Computed values

Within r2SCAN+rVV10//rev-vdW-DF2, the PF3 adsorbate on the Al/Ir-terminated IrAl(110) facet (remark: the same calculation in rev-vdW-DF2 missed its lab check on binding energies) is found to have a harmonic free energy of adsorption at 10 Pa and 200 °C of -1.17 eV, a harmonic free energy of adsorption at 10 Pa and 300 °C of -0.92 eV and a harmonic free energy of adsorption at 10 Pa and 400 °C of -0.67 eV.

CH2NH on tetragonal MoSi2(112) with Si termination was studied in optB88-vdW//rev-vdW-DF2 (remark: the same calculation in rev-vdW-DF2 missed its lab check on binding energies), where its harmonic free energy of adsorption at 10 Pa and 200 °C equals -0.43 eV, its harmonic free energy of adsorption at 10 Pa and 300 °C equals -0.17 eV and its harmonic free energy of adsorption at 10 Pa and 400 °C equals 0.10 eV.

Within optB88-vdW//rev-vdW-DF2, C2H6 adsorbed on Al-terminated RuAl(100) (remark: the same calculation in rev-vdW-DF2 missed its lab check on binding energies) is found to have a harmonic free energy of adsorption at 10 Pa and 200 °C of 0.68 eV, a harmonic free energy of adsorption at 10 Pa and 300 °C of 0.86 eV and a harmonic free energy of adsorption at 10 Pa and 400 °C of 1.03 eV.

Within r2SCAN+rVV10//rev-vdW-DF2, Al(Me-amd)Cl2 adsorbed on Al-terminated θ-CuAl2(001) (Me-amd: N,N'-dimethylacetamidinate) (remark: the same calculation in rev-vdW-DF2 missed its lab check on binding energies) is found to have a harmonic free energy of adsorption at 10 Pa and 200 °C of -0.29 eV, a harmonic free energy of adsorption at 10 Pa and 300 °C of 0.07 eV and a harmonic free energy of adsorption at 10 Pa and 400 °C of 0.43 eV.

Within optB88-vdW//rev-vdW-DF2, a H2O surface species on NiSi(010) with Ni and Si in the outermost layer (axis lengths b < a < c) (remark: the same calculation in rev-vdW-DF2 missed its lab check on binding energies) is found to have a harmonic free energy of adsorption at 10 Pa and 200 °C of 0.56 eV, a harmonic free energy of adsorption at 10 Pa and 300 °C of 0.79 eV and a harmonic free energy of adsorption at 10 Pa and 400 °C of 1.02 eV.

the AlFI2 adsorbate on the Al/Co-terminated CoAl(110) facet was studied in rev-vdW-DF2 (remark: this method missed its lab check on binding energies; an adsorbate has partly split; some starts fell apart, so it may be short-lived), where its harmonic free energy of adsorption at 10 Pa and 200 °C equals -2.14 eV, its harmonic free energy of adsorption at 10 Pa and 300 °C equals -1.87 eV and its harmonic free energy of adsorption at 10 Pa and 400 °C equals -1.60 eV.

Within RPBE//rev-vdW-DF2, cyclo[CH2CH2CH2CH2CHCH] adsorbed on Mo(321) (remark: the same calculation in rev-vdW-DF2 missed its lab check on binding energies) is found to have a harmonic free energy of adsorption at 10 Pa and 200 °C of 0.61 eV, a harmonic free energy of adsorption at 10 Pa and 300 °C of 0.89 eV and a harmonic free energy of adsorption at 10 Pa and 400 °C of 1.16 eV.

Hacac adsorbed on Sc/Si-terminated ScSi(010) (axes c < a < b) (Hacac: acetylacetone (enol)) was studied in r2SCAN+rVV10//rev-vdW-DF2 (remark: the same calculation in rev-vdW-DF2 missed its lab check on binding energies; the program warned about an electronic state), where its harmonic free energy of adsorption at 10 Pa and 200 °C equals -1.49 eV, its harmonic free energy of adsorption at 10 Pa and 300 °C equals -1.19 eV and its harmonic free energy of adsorption at 10 Pa and 400 °C equals -0.89 eV.

Within r2SCAN+rVV10//rev-vdW-DF2, surface-bound SiHI3 on silicon-terminated NbSi2(10-12) (remark: the same calculation in rev-vdW-DF2 missed its lab check on binding energies; an adsorbate has partly split; some starts fell apart, so it may be short-lived) is found to have a harmonic free energy of adsorption at 10 Pa and 200 °C of -0.36 eV, a harmonic free energy of adsorption at 10 Pa and 300 °C of -0.09 eV and a harmonic free energy of adsorption at 10 Pa and 400 °C of 0.17 eV.

Within optB88-vdW//rev-vdW-DF2, Si-terminated HfSi(210) (lattice constants b < c < a) with adsorbed C2H6 (remark: the same calculation in rev-vdW-DF2 missed its lab check on binding energies) is found to have a harmonic free energy of adsorption at 10 Pa and 200 °C of 0.60 eV, a harmonic free energy of adsorption at 10 Pa and 300 °C of 0.81 eV and a harmonic free energy of adsorption at 10 Pa and 400 °C of 1.02 eV.

Within optB88-vdW//rev-vdW-DF2, atomic Cl adsorbed on Si-terminated C54-TiSi2(111) (remark: the same calculation in rev-vdW-DF2 missed its lab check on binding energies) is found to have a harmonic free energy of adsorption at 10 Pa and 200 °C of -2.27 eV, a harmonic free energy of adsorption at 10 Pa and 300 °C of -2.07 eV and a harmonic free energy of adsorption at 10 Pa and 400 °C of -1.87 eV.

CH3NC(CH3)NCH2 adsorbed on Ru/Si-terminated CsCl-type RuSi(110) was studied in rev-vdW-DF2 (remark: this method missed its lab check on binding energies), where its harmonic free energy of adsorption at 10 Pa and 200 °C equals -0.85 eV, its harmonic free energy of adsorption at 10 Pa and 300 °C equals -0.54 eV and its harmonic free energy of adsorption at 10 Pa and 400 °C equals -0.23 eV.